DFT results

According to r2SCAN+rVV10, the band of the bend of SiH bonded to three Si (2 modes per cell) at the reacting site after the step NH3(g) → NH2* + H* (at the two atoms of one dimer (bare Si and bare Si)) on Si(001)-2×1 surface without adsorbates (supercell cross-section 2.4 nm²) (remark: not checked against measurements; the product may have lower forms) has an infrared intensity (per cell, field normal to the surface) of 0.4 km/mol.
According to r2SCAN+rVV10, the band of the rock of SiH2 bonded to N and O (one mode per cell) at the reacting site before the step O-SiH2(NEt2)* + H2O → O-SiH2(OH)* + HNEt2 (earlier: SiH2(NEt2)2 binds at O-H and loses NEt2 as HNEt2) on a-InGaZnO4 (6.9 OH/nm²) (supercell cross-section 1.2 nm²) (remark: not checked against measurements; one small patch, and a learned potential made the glass) has an infrared intensity (per cell, field normal to the surface) of 8.2 km/mol.
At the r2SCAN+rVV10 level, the band of the O-H stretch of weakly hydrogen-bonded OH bonded to Si (one mode per cell) at the reacting site before the step Hf-O-H* + SiMe3(NMe2) → Hf-O-SiMe3* + HNMe2 (earlier: HfCl4 binds at O-H and loses Cl as HCl, then H2O replaces the grafted group's Cl with OH, releasing HCl (three times)) on SiO2(101) (α-cristobalite, 4.9 single silanols/nm²) (supercell cross-section 1.6 nm²) (remark: not checked against measurements) shows an infrared intensity (per cell, field normal to the surface) of 15 km/mol.
At the r2SCAN+rVV10 level, the band of the rock of NH2 bonded to Si (the lower in wavenumber of 2 such; 2 modes per cell) at the reacting site after the step Ru(dmbd)(CO)3 → Ru(dmbd)(CO)2* + CO (dmbd = 2,3-dimethylbutadiene) on β-Si3N4(0001) surface terminated with 6.0 NH2 and 6.0 NH per nm² (supercell cross-section 1.5 nm²) (remark: not checked against measurements; the product may have lower forms) shows an infrared intensity (per cell, field normal to the surface) of 5.3 km/mol.